DFT results

Formula; Space group; Case; Functional; Result
AgZn2InSe4; Pmn21; -; HSE06; theoretical band gap 1.60 eV
Be₃SiB₂; Pn3̄m; (221) facet; r2SCAN; surface energy σ 1.58 J/m2
Ni2Fe10O15(SeO3)2; R-3c; -; r2SCAN+U+rVV10; "shear modulus of elasticity 72 GPa; Young's modulus (Y) 186 GPa"
FeGaO3; Cm; -; r2SCAN+U; volume per atom 10.9 Å3/atom
BaTi2Se5; P21/m; -; r2SCAN; volume per atom 26.2 Å3/atom
LuNi₇O₁₂; Im3̄; -; r2SCAN; "density 7.12 g/cm³; E_coh per atom 4.92 eV/atom; DOS at the Fermi level 0.19 per eV per atom"
Fe₂HfSe₄; P3̄m1; -; r2SCAN+rVV10; "maximum on-site magnetic moment 3.14 Bohr magnetons; magnetization 0.00 T; absolute spin polarisation at the Fermi level 0.00 %; FM stabilisation energy against the most favourable competing order -162 meV per magnetic atom"
NiScSe; P4/nmm; -; r2SCAN+rVV10; ΔH_f -1.05 eV/atom
CuSc₂Te₂F₄; Pmma; -; r2SCAN; ΔH_f -2.77 eV/atom
Cu₅Si₃; I4/mcm; -; r2SCAN; net spin moment 0.00 Bohr magnetons per atom
Mn₂Cu₃Ga; P3̄m1; -; r2SCAN; net spin moment 0.00 Bohr magnetons per atom
ordered AlTe₀.₅S₂.₅; P3m1; -; r2SCAN+rVV10; "density 3.29 g/cm³; decomposition energy ΔE_d (compound minus competing phases) 73 meV/atom; E_coh per atom 3.89 eV/atom"
LaBiZnO4; C2221; no spin; r2SCAN+rVV10; ΔH_f -2.20 eV/atom
SrCoMoN₃; P2₁; -; r2SCAN; ΔH_f -0.57 eV/atom
chalcopyrite beryllium silicon nitride; I4̄2d; -; r2SCAN; ΔH_f -1.39 eV/atom
Lu₅Cu₃O₁₂; I2₁3; -; r2SCAN+U; "shear modulus of elasticity 58 GPa; Young's modulus (Y) 151 GPa"
Co₃Ni₄Pt; P4/mmm; (100) facet; r2SCAN; surface energy σ 2.32 J/m2
Mn₂FeOs; P4/mmm; (212) facet; r2SCAN; WF 4.36 eV
magnesium cyanamide (MgCN₂); Pnma; -; derived from the RPA on the volume (on r2SCAN's orbitals); ρ_RPA 2.54 g/cm³
Ag(BF₄)F; P4/n; -; r2SCAN; "density 4.01 g/cm³; decomposition energy ΔE_d (compound minus competing phases) -43 meV/atom; E_coh per atom 4.25 eV/atom"
W3Ge2; Pmma; -; the learned potential PET-MAD, at its own relaxed structure and not DFT's; "MLIP-relaxed volume 19.04 Å3/atom; formation energy ΔE_f with structures relaxed and evaluated by a machine-learned interatomic potential 0.105 eV/atom; MLIP energy above competing phases (MLIP-relaxed structures) 105 meV/atom"
CrHf31N16; Pm; -; r2SCAN; net spin moment 0.00 Bohr magnetons per atom
LiPt₂Al; P4/mmm; -; r2SCAN; "shear modulus of elasticity 79 GPa; Young's modulus (Y) 204 GPa"
Co₂IrSn; P2₁/m; -; r2SCAN; volume per atom 14.1 Å3/atom